At the r2SCAN meta-GGA level, the hcp Ru(0001) / about 10 Å of melt-quenched W2B / hcp Ru(0001) junction (the lowest in energy of 3 small samples, listed from the bottom up, close-packed rows parallel) (remark: a learned potential made the glass; the film has reacted with the leads) shows a Bader charge of interlayer B, averaged over atoms of -0.81 e and a Bader charge of interlayer W, averaged over atoms of 0.48 e. According to r2SCAN meta-GGA, a junction of two C11b-phase MoSi₂(110) electrodes with interfacial B at an areal density of 7.1 atoms nm⁻² (stack order bottom → top, close-packed rows ∥) (remark: an idealized interface; a lower structure may exist) has a Bader charge of interlayer B, averaged over atoms of -0.61 e, a nearest-neighbor B-Si distance (shortest) of 2.08 Å and a nearest-neighbor B-Mo distance (shortest) of 2.21 Å.